DFT results

At the r2SCAN level, Zr3Be5Zn (Amm2) shows an atomic volume of 14.2 Å^3/atom.
At the HSE06 level, MnFe2S4 (I-42m) shows a calculated E_g of 1.90 eV.
According to PBE, YCo2 (P4/nmm) has a magnetic moment per atom of 0.82 μB/atom. As measured, YCo2 (amorphous) has a saturation moment per atom of 1.07 μB (approximate, moment per Co atom).
According to PBEsol+DMFT at 600 K, Rb3CrF6 (Fm-3m) (double counting: following, kelvin: 600) has a DMFT lasting moment m averaged over the Cr sites of 2.9 Bohr magnetons.
According to HSE06+D3, CaMg2Bi2 (P-3m1) has a magnetic moment per atom of 0.00 μB/atom.
At the PBE level, copper(II) sulfide (Fd-3m) shows a theoretical density of 5.49 g cm⁻³, an energy relative to competing phases of 857 meV atom⁻¹, a cohesive energy E_c of 2.64 eV/atom and an electronic density of states at the Fermi level N(E_F) of 0.82 per eV per atom. Measurements on CuS (P63/mmc) find a cohesive energy of 670.2 kJ/mol (298 K). Measurements on CuS (hexagonal, P63/mmc) find a density of 4.64 g/cm³.
According to r2SCAN, Li7Ni2As3 (P3m1) has a theoretical density of 4.30 g cm⁻³, an energy relative to competing phases of 99 meV atom⁻¹, a cohesive energy E_c of 3.01 eV/atom and an electronic density of states at the Fermi level N(E_F) of 0.31 per eV per atom.
At the r2SCAN level, Ti2CdB2 (P-6m2) shows an atomic volume of 12.8 Å^3/atom.